Calculated properties

With r2SCAN+rVV10 with HSE06 band edges, we obtain for antisite Al on the Li sublattice in lithium aluminum ditelluride in I-42d (defect formation energy minimized over growth conditions) a defect formation energy of the -4 charge state for E_F at the valence band edge of 14.69 eV.
With r2SCAN with HSE06 band edges, we obtain for La vacancy in La3YO6 in R-3 a zero-phonon line for electron capture in charge state -2 of 3.65 eV, a relaxation energy for electron capture in charge state -2 of 1.19 eV, a mean phonon energy E_ph for capture of an electron by the -2 charge state of 44 meV, a lower-bound estimate of the Huang–Rhys parameter S for electron trapping in charge state -2 of 27.2, a classical barrier height E_b for radiationless electron capture at defect charge -2 of 1.28 eV and a luminescence band maximum for radiative capture of an electron by the defect with charge -2 of 2.46 eV.
With r2SCAN+rVV10 with HSE06 band edges, we obtain for Zr substituting for Tb in Sr2TbAlSe5 in Cmc2_1 (remark: further charges may be stable) a number of unpaired spins in the +1 charge state (4f electrons not counted) of 0.00 and a number of unpaired spins in the 0 charge state (4f electrons not counted) of 1.
Calculations on the (001) La2SiO4Se surface in Pbcm (half a layer of LaSe termination above O, from the bulk band edges) with HSE06 hybrid DFT yield an electron affinity (EA) of 0.89 eV.
With r2SCAN meta-GGA, we obtain for Cl substituting for Se next to a Se monovacancy in zinc-blende ZnSe in F-43m a metastable charge-state transition level (+2/+3) referenced to the VBM of 0.96 eV.
With r2SCAN+rVV10, we obtain for the (100) C4H10N2O10Zn surface in C2/c (O termination above 2 H) a vertical relaxation of surface oxygen (negative towards the centre of the slab) of -0.58 Å.
With HSE06 hybrid DFT, we obtain for the As self-interstitial in cristobalite-type boron arsenate a charge-state transition level (-1/0) referenced to the VBM of 4.61 eV and a charge-state transition level (-1/0) under the CBM of 2.25 eV.
Calculations on the (100) Fe2Se3S surface in Pm (Se termination above Fe, from the bulk band edges) with HSE06 hybrid DFT yield an ionisation energy of 6.27 eV.
With r2SCAN+U, we obtain for the (010) Sr7Mn4O12 surface in P2_1/c (O termination above O, SrMn and O) a surface energy γ of 1.75 J/m2.
With r2SCAN meta-GGA, we obtain for the (01-12) surface of Zr3Ru4In in R-3m (ending in half a plane of Zr over 2 Ru) an electron work function of 3.28 eV.
With r2SCAN+rVV10, we obtain for a neutral Te monovacancy in AgCd2GaTe4 in I-42m (μ_Te at the Te-rich limit) an E_form of 2.60 eV.
Calculations on Cs4CeO4 in C2/m with r2SCAN+rVV10 yield a ΔH_f of -2.14 eV per atom.
With r2SCAN with HSE06 band edges, we obtain for the Li self-interstitial in lithium hexahydridoplatinate(IV) in Fm-3m (reservoirs: phases into which the host would decompose) an E_form (E_F at midgap) of -0.60 eV.
Calculations on the (010) Mg2In3Sn3 surface in Pmmm (In3Sn termination above Mg2Sn2 and, on the other side, Mg2Sn2 termination above In3Sn) with r2SCAN meta-GGA yield a mean surface energy γ of 0.37 J/m2 and a directionally averaged mean tensile surface stress f of 0.7 N/m.
With HSE06 hybrid DFT, we obtain for N substituting for O in MgZn7O8 in P3m1 (Wyckoff site 1b, x = 1/3, y = 2/3, z = 0.88) a charge-state transition level (0/+1) referenced to the VBM of 0.23 eV, a charge-state transition level (0/+1) under the CBM of 2.59 eV, a charge-state transition level (-1/0) referenced to the VBM of 1.51 eV and a charge-state transition level (-1/0) under the CBM of 1.30 eV.
With r2SCAN meta-GGA, we obtain for the (0001) Pd6Te surface in R-3m (Te termination above Pd and, on the other side, Pd termination above Pd, Pd, Pd and Pd) a mean surface energy γ of 1.08 J/m2 and a directionally averaged mean tensile surface stress f of 1.6 N/m.